Simulation summary

Pd substituting for Cu at the Σ5 (310)[001] symmetric tilt grain boundary in θ-CuAl2, one solute atom per 0.91 nm² by r2SCAN (remark: not checked against measurements) => Rice-Wang strengthening energy per solute atom (positive = strengthening, negative = embrittling), solute left at its as-cleaved site 0.15 eV, W_sep(segregated) − W_sep(clean), as-cleaved solute position 0.03 J m⁻², as-cleaved fracture-surface segregation energy relative to substitutional solute in bulk CuAl₂ (negative = attractive) 0.09 eV
Ti substituting for Ni at the Σ7 (321)[1̄11] symmetric tilt grain boundary in CsCl-type NiAl, one solute atom per 0.92 nm² by PBEsol (remark: not checked against measurements) => solute-induced change in the work of separation per solute atom in the Rice-Wang model, lowest-energy site on either fracture surface (negative = embrittling) 0.26 eV
C substituting for Si at the coincidence interface of Si-terminated CoSi2(111) with N-terminated wurtzite AlN(000-1), one solute atom per 1.10 nm², matched at 9:13 surface cells, rotated by 13.9°, AlN strained by 0.7% and 0.7% by PBEsol (remark: the same calculation in r2SCAN missed its lab check; an idealized interface, with no sites tried inside the AlN; may depend strongly on the coverage; the conductor would break within itself first) => Rice-Wang ΔW_sep per solute, solute retained on the cleaved CoSi₂ surface (< 0 embrittling) -0.10 eV
Ag at the symmetric [12̄10] tilt grain boundary with (101̄3) boundary plane in hcp Ru, one solute atom per 0.67 nm² by PBEsol (remark: only its sign in r2SCAN was checked against measurements) => Rice-Wang strengthening energy per solute atom (positive = strengthening, negative = embrittling), solute left at its as-cleaved site -1.58 eV
Ag at the coincidence interface of Mo(110) with Ta-terminated WC-type TaN(0001), one solute atom per 1.05 nm², matched at 15:14 surface cells, rotated by 0.4°, TaN strained by 1.4% and -0.7% by RPBE (remark: the same calculation in r2SCAN missed its lab check; an idealized interface, with no sites tried inside the TaN) => Rice-Wang strengthening energy per solute atom (positive = strengthening, negative = embrittling), solute remaining on the Mo surface -1.62 eV
Zr impurity at the Σ7 (321)[1̄11] symmetric tilt grain boundary of face-centered cubic Rh, one solute atom per 0.81 nm² by PBEsol (remark: only its sign in r2SCAN was checked against measurements) => solute-induced change in the work of separation per solute atom in the Rice-Wang model, lowest-energy site on either fracture surface (negative = embrittling) -0.22 eV
Pd at the Σ11 (113)[1-10] symmetric tilt grain boundary in fcc Ir, one solute atom per 0.86 nm² by RPBE (remark: only its sign in r2SCAN was checked against measurements) => Rice-Wang strengthening energy per solute atom (positive = strengthening, negative = embrittling), solute left at its as-cleaved site -0.73 eV
P substituting for Al at the coincidence interface of RuAl(110) with Ta-terminated WC-type TaN(0001), one solute atom per 1.51 nm², matched at 6:10 surface cells, rotated by 24.7°, TaN strained by 1.6% and -0.5% by RPBE (remark: the same calculation in r2SCAN missed its lab check; an idealized interface, with no sites tried inside the TaN; the conductor would break within itself first) => Rice-Wang ΔW_sep per solute, solute retained on the cleaved RuAl surface (< 0 embrittling) -0.07 eV
P at the Σ9 (114)[1-10] symmetric tilt grain boundary in fcc Cu, one solute atom per 1.08 nm² by RPBE (remark: only its sign in r2SCAN was checked against measurements; the fracture surfaces are metastable) => solute-induced change in the work of separation per solute atom in the Rice-Wang model, lowest-energy site on either fracture surface (negative = embrittling) -0.78 eV
tellurium at the coincidence-lattice interface of copper (111) with the (0001) face of β-phase Si₃N₄, one solute atom per 0.50 nm², matched at 9:1 surface cells, rotated by 0°, Si3N4 strained by -0.3% and -0.3% by PBEsol (remark: the same calculation in r2SCAN missed its lab check; an idealized interface, with no sites tried inside the Si3N4; the conductor would break within itself first; the fracture surfaces are metastable) => Rice-Wang strengthening energy per solute atom (positive = strengthening, negative = embrittling), solute remaining on the Cu surface -2.01 eV
Au at the coincidence interface of Mo(001) with TiN(001), one solute atom per 0.79 nm², matched at 8:9 surface cells, rotated by 45°, TiN strained by -0.7% and -0.7% by PBEsol (remark: the same calculation in r2SCAN missed its lab check; an idealized interface, with no sites tried inside the TiN) => Rice-Wang ΔW_sep per solute, solute retained on the cleaved TiN surface (< 0 embrittling) 2.55 eV
Ti substituting for Sc at the coincidence interface of Al3Sc(111) with N-terminated TiN(111), one solute atom per 0.87 nm², matched at 1:4 surface cells, rotated by 0°, TiN strained by -3.4% and -3.4% by r2SCAN (remark: this method missed its lab check; an idealized interface, with no sites tried inside the TiN; the conductor would break within itself first) => Rice-Wang ΔW_sep per solute, solute retained on the cleaved TiN surface (< 0 embrittling) -2.08 eV, areal change in work of separation caused by the solute (negative if embrittling), solute on the TiN fracture surface -0.38 J m⁻²
Sn on Cu sites at the coincidence-matched interface of TiN(001) with Al-terminated θ-CuAl₂(001), one solute atom per 0.72 nm², matched at 1:4 surface cells, rotated by 0°, TiN strained by 0.3% and 0.3% by PBEsol (remark: the same calculation in r2SCAN missed its lab check; an idealized interface, with no sites tried inside the TiN) => Rice-Wang ΔW_sep per solute, solute retained on the cleaved CuAl₂ surface (< 0 embrittling) -1.43 eV
F at the Σ17 (530)[001] symmetric tilt grain boundary in bcc W, one solute atom per 0.88 nm² by r2SCAN (remark: only its sign was checked against measurements; a lower, rearranged form isn't counted) => Rice-Wang strengthening energy per solute atom (positive = strengthening, negative = embrittling), solute left at its as-cleaved site -3.02 eV, W_sep(segregated) − W_sep(clean), as-cleaved solute position -0.55 J m⁻²
Hf at the [1̄11] Σ13 (431) symmetric tilt grain boundary in bcc Mo, one solute atom per 1.01 nm² by PBEsol (remark: only its sign in r2SCAN was checked against measurements) => solute-induced change in the work of separation per solute atom in the Rice-Wang model, lowest-energy site on either fracture surface (negative = embrittling) 0.01 eV
Cr at the coincidence interface of Cu(111) with bcc Ta(110), one solute atom per 0.78 nm², matched at 14:10 surface cells, rotated by 10.2°, Ta strained by 3.1% and -2.7% by r2SCAN (remark: this method missed its lab check; an idealized interface, with no sites tried inside the Ta; the conductor would break within itself first) => Rice-Wang strengthening energy per solute atom (positive = strengthening, negative = embrittling), solute remaining on the Ta surface 0.11 eV, change in work of separation per area for cleavage that leaves the solute on tantalum 0.02 J m⁻²